Calculated properties

| formula | symmetry | system | functional | remark | Q_eff ⊥ c (300 °C, Cu antisite-vacancy pair, formation + migration) [eV] | total effective activation energy for diffusion perpendicular to the c axis by vacancy pairs (divacancies) at 300 °C, formation plus migration [eV] |
|---|---|---|---|---|---|---|
| CuAl2 | I4/mcm | 0.2 at.% excess Cu | PBEsol + dilute-defect thermodynamics | the same calculation in r2SCAN missed its lab check on diffusion in compounds; a lower path may exist | 1.73 | 3.11 |